Calculated properties

D019 Fe3Sn (P63/mmc, no. 194), cadmium at the iron position, sublattice concentration 1/18
functional: r²SCAN+rVV10
substitutional energy: 1.23 eV

monoclinic As2Te3, lead at the tellurium position (site 3 of 3), sublattice concentration 1/18
functional: rVV10
substitutional energy: 0.56 eV

chalcopyrite ZnSnAs2, sulfur at the arsenic position, sublattice concentration 1/16
functional: r²SCAN
substitutional energy: 0.13 eV

monoclinic Sc3In3Ga2N8 (C2/m, no. 12), sulfur at the nitrogen position (site 5 of 5), sublattice concentration 1/24
functional: HSE06
remark: doubtful: it includes the strain energy of another functional's geometry
substitutional energy: 1.60 eV

NpH3 (P-3m1), Sr substituting for Np, 1 in 12
functional: optPBE-vdW
remark: doubtful: it includes the strain energy of another functional's geometry
substitutional energy: -0.34 eV

monoclinic Mo2SSe2Te (Cm, no. 8), bismuth at the tellurium position (site 2 of 2), sublattice concentration 1/4
functional: r²SCAN+D3(BJ)
substitutional energy: 1.48 eV

tetragonal TaVRh6 (P4/mmm, no. 123), hafnium at the tantalum position, sublattice concentration 1/4
functional: TM
remark: doubtful: it includes the strain energy of another functional's geometry
substitutional energy: -0.67 eV

rhombohedral ScGaMgO4 (R3m, no. 160), aluminum at the magnesium position, sublattice concentration 1/4
functional: BLYP
remark: doubtful: it includes the strain energy of another functional's geometry
substitutional energy: 0.00 eV

tetragonal ZrOTe (P4/nmm, no. 129), antimony at the tellurium position, sublattice concentration 1/8
functional: PBEsol
remark: doubtful: it includes the strain energy of another functional's geometry
substitutional energy: 1.24 eV

ZnAs2 (P21/c), Au substituting for Zn (site 1 of 2), 1 in 16
functional: PBEsol
substitutional energy: 0.81 eV

tetragonal MnGa5 (I4/mcm, no. 140), germanium at the gallium position (9-fold site), sublattice concentration 1/20
functional: PBEsol
substitutional energy: -0.07 eV

tetragonal ScTaGa (P4/nmm, no. 129), tin at the gallium position, sublattice concentration 1/8
functional: PET-OMat-S (machine-learned potential)
substitutional energy: -0.06 eV